Simulation summary

## GeSiBr [P-3m1, trigonal]
HSE06 with spin-orbit coupling results
calculated band gap: 1.6 eV

## SrRuP [P4/nmm, tetragonal]
r²SCAN+rVV10 results
volume: 24 Å³/atom